## SnHfO<sub>4</sub> (Cmmm)
DFT (PBE) results
shear modulus (Hill average): 94.35 GPa
Young's modulus (Hill average): 243.1 GPa

## In<sub>2</sub>AsSb (P3m1), in the unit cell of In<sub>2</sub>PSb
PET-OMat-S (machine-learned potential) results
shear modulus (Hill average): 18.73 GPa
Young's modulus (Hill average): 50.21 GPa
elastic constant C11: 80.37 GPa
elastic constant C12: 43.95 GPa
elastic constant C13: 30.95 GPa
elastic constant C33: 99.47 GPa